{"formula": "rhombohedral CdRuPBi", "sg": "R3m, rhombohedral", "xc": "PBE", "atomic volume [Å³ per atom]": 22.1}